Simulation summary

[transition-state theory on rev-vdW-DF2//r2SCAN+rVV10] bare TiN(100), reaction ZrCl4 → ZrCl3* + Cl* at a full inhibitor layer of aniline (bound by aniline → C6H6N* + ½ H2; 4.5 per nm²), 1.78 nm² cell, gas at 10 Pa (remark: not checked against measurements; from a constrained structure, not a true saddle; other bonds change too; the inhibitors move aside, over an unknown barrier; the top may be a constrained point on the way into the layer; with estimated vibrations): log10 of the rate constant from the adsorbed state in s⁻¹ at 250 °C = -3.0
[transition-state theory on optB88-vdW//r2SCAN+rVV10] O-precovered W(110) (θ = 0.5 ML, threefold hollows, 2×1 structure), reaction Ru(EtCp)2 → C14H17Ru* + H* (by C-H scission, on the surface's metal atoms; Ru(EtCp)2 = bis(ethylcyclopentadienyl)ruthenium), 1.13 nm² cell, gas at 10 Pa (remark: r2SCAN+rVV10 missed its lab check on sticking probabilities): Arrhenius activation energy at 250 °C, relative to the adsorbed state = 0.55 eV, log10 of the rate constant from the adsorbed state in s⁻¹ at 250 °C = 7.1, log10(k_rev/s⁻¹) at 250 °C = 5.1, log10 of the reaction probability per surface collision at 250 °C = -0.7
[r2SCAN+rVV10] methylated amorphous SiO2 with 2.8 Si-CH3/nm² and 1.4 OH/nm² (model of SiOCH), hydridodimethylaluminium adsorbed on a full inhibitor layer of (dimethylamino)trimethylsilane (bound by SiMe3(NMe2) + H* → SiC3H9* + C2H7N; 0.7 per nm²), 1.45 nm² cell (remark: not checked against measurements; one patch of a glass that a learned potential made; the slab may have a lower form): energy change on adsorption of the intact molecule (negative if bound) = -0.89 eV
[transition-state theory on optB88-vdW//r2SCAN+rVV10] bare Cu(111), reaction [C4H9O3P]H* + Hf(OtBu)4 → [C4H9O3P]Hf(OtBu)3* + tBuOH (Hf(OtBu)4 = tetrakis(tert-butoxo)hafnium) at a full inhibitor layer of butylphosphonic acid (bound by BuPO3H2 → PC4H10O3* + ½ H2; 5.4 per nm²), less one molecule per cell,, 1.48 nm² cell, gas at 10 Pa (remark: not checked against measurements; a chelated product may be lower; a product has no bond to the surface, and might desorb; the reference layer relaxed to a lower form; the separated products may be too high; with estimated vibrations): log10 of the desorption rate constant of the gaseous product in s⁻¹ at 250 °C = 10.8
[ωB97M-V//r2SCAN+rVV10] non-crystalline HfO2 with 6.7 surface OH groups per square nanometer, reaction O-H* + Y(MeCp)3 → O-Y(MeCp)2* + MeCpH (Y(MeCp)3 = tris(methylcyclopentadienyl)yttrium) at a full inhibitor layer of aniline (bound by aniline + OH* → C6H6N* + H2O; 4.2 per nm²), less one molecule per cell,, 1.19 nm² cell (remark: not checked against measurements; a surface atom is drawn up, over an unknown barrier; an unconfirmed saddle; one patch of a glass that a learned potential made): energy of the transition state with respect to the separated reactants = 1.42 eV, activation barrier relative to the adsorbed state = 2.58 eV, shift of the transition-state energy by the inhibitor, inhibited less uninhibited surface, each at its best site = 2.16 eV
[transition-state theory on r2SCAN+rVV10] bare Mo(110) surface, reaction AlCl3 → AlCl* + Cl* + Cl* at a full inhibitor layer of (dimethylamino)trimethylsilane (bound by SiMe3(NMe2) → SiC5H14N* + ½ H2; 2.0 per nm²), less one molecule per cell,, 1.54 nm² cell, gas at 10 Pa (remark: not checked against measurements; an upper limit; with estimated vibrations): log₁₀ of the net reaction rate per surface site (s⁻¹) at 150 °C, side reactions ignored = 4.3, log₁₀ of the net reaction rate per surface site (s⁻¹) at 250 °C, side reactions ignored = 4.3, log₁₀ of the net reaction rate per surface site (s⁻¹) at 350 °C, side reactions ignored = 4.3
[RPBE//r2SCAN+rVV10] bare Ru(0001) surface, reaction Rh(acac)3 → C15H20O6Rh* + H* (by C-H scission; Rh(acac)3 = tris(acetylacetonato)rhodium), 1.57 nm² cell (remark: r2SCAN+rVV10 missed its lab check on barriers): energy of the transition state with respect to the separated reactants = 1.51 eV
[transition-state theory on rev-vdW-DF2//r2SCAN+rVV10] bare Co(0001) surface, reaction Ru(tmm)(CO)3 → C7H5O3Ru* + H* (by C-H scission; Ru(tmm)(CO)3 = tricarbonyl(trimethylenemethane)ruthenium) at a full inhibitor layer of butanal (bound by butanal → C4H7O* + ½ H2; 6.1 per nm²), less one molecule per cell,, 1.47 nm² cell, gas at 10 Pa (remark: not checked against measurements; an unconfirmed saddle; the inhibitors move aside, over an unknown barrier; the reference layer relaxed to a lower form; the top may be a constrained point on the way into the layer; with estimated vibrations): Arrhenius activation energy at 250 °C, relative to the adsorbed state = 1.84 eV, log10 of the rate constant from the adsorbed state in s⁻¹ at 250 °C = -5.5, log10(k_rev/s⁻¹) at 250 °C = 8.7, log10 of the reaction probability per surface collision at 250 °C = -21.0